First-principles data

1. ordered Ta2In0.5Ga0.5 in C2/m, #12: r2SCAN-L density of states within about 0.2 eV of the Fermi energy 0.823 states/eV per atom
2. C2H8CaN2O4Te2 in P21/c, #14, external pressure of 8 GPa: r2SCAN+rVV10 m_e* 1.84 m_e
3. IrAu7 in Fm-3m: LDA heat of formation 0.18 eV atom⁻¹
4. SnMg2S4 in Cmc21, #36: r2SCAN0 calculated minimum vertical band gap 3.022 eV; vs experimental value: SnMg2S4 (orthorhombic, Pnma): band gap 2.05 eV (approximate)
5. C14H4Te12 in P-1, #2: HSE06+D3(BJ) cell volume per atom 19.3 Å³ per atom
6. V2CoGa in Immm, +2.25% shear strain between [001] and [010]: vdW-DF2 density of states within about 0.2 eV of the Fermi energy 1.099 states/eV per atom, mean magnitude of the group velocity on the Fermi surface 2.327 10⁵ m/s, E(ε) − E(0) 1.439 meV per atom, τ_shear 1.555 GPa
7. ordered MgSn0.5Ge0.5O2 in Cm, #8: r²SCAN cell volume per atom 12.9 Å³ per atom
8. VPbO3 in P21/m, #11, ferromagnetic: PBEsol maximum site-projected spin moment 0.750 μ_B
9. TeAsCl in P3m1: MACE-MPA-0+D3(BJ) (machine-learned potential) cell volume per atom 28.5 Å³ per atom
10. LuIn2 in P6/mmm: PBEsol density of states within about 0.2 eV of the Fermi energy 0.389 states/eV per atom, mean magnitude of the group velocity on the Fermi surface 6.544 10⁵ m/s
11. Ir3Pd3PtFe in Pmm2, #25, spin spiral with a rotation angle of 120°: PBEsol mean nearest-neighbour distance 2.670 Å
12. BiCuSeTe in R-3m, #166: B3LYP calculated band-gap energy 1.34 eV
13. 6R-TaSe2, +0.5% biaxial strain parallel to (0001): r2SCAN+D3(BJ) lattice parameter a 3.483 Å, c 37.79 Å, D_calc 8.503 g/cm^3, mean nearest-neighbour distance 2.593 Å, d_min(Se–first shell) 2.589 Å, longest Se–X distance (X = first-shell neighbor) 2.599 Å; vs experimental value: unstrained TaSe2 (2H, P63/mmc): density 8.669 g/cm³; unstrained TaSe2 (6R, R3m): a = 3.46, c = 37.9 Å (phase reported at Ta excess x 0.03-0.25)
14. Co2NiGeSi2 in P4/mmm: PBEsol+SOC total magnetic moment per atom 0.13 μB/atom
15. SrFe2O6 in P63/mcm: r2SCAN+SOC (remark: not the ground state) maximum site-projected spin moment 2.455 μ_B, maximum magnitude of the site-projected orbital moment 0.003 μ_B
16. Pt4Mg2B in Cmmm, #65: PBEsol cell volume per atom 14.8 Å³ per atom